{"compound": "Ge", "space_group": "#227", "system": "arsenic replacing germanium at the Shockley partial of 90° character, Burgers vector 1/6⟨112⟩, line along ⟨110⟩, glide plane (111), core structure: glide set, with the single-period reconstruction, one defect per 16.1 Å of line", "method": "r2SCAN", "nearest-neighbour distance of As in the bulk, charge state +1 [Å]": 2.50, "Löwdin partial charge of As in the bulk for the +1 charge state [e]": 0.08}